| Formula | System | Theory | Remark | σnn(ε = 17.25%) [GPa] | σnn(ε = 18%) [GPa] |
|---|---|---|---|---|---|
| Σ5 symmetric tilt grain boundary in fcc Cu with boundary plane (310) and tilt axis [001] | loading along the GB normal at 0 K, no Poisson relaxation, 40-site bicrystal cell, narrowest dimension 3.6 Å, GB separation 12 Å, cutoff 520 eV, strain from clean bicrystal length L0, σ > 0 in tension | DFT (PBEsol) | not fully relaxed | 11.9 | 12.3 |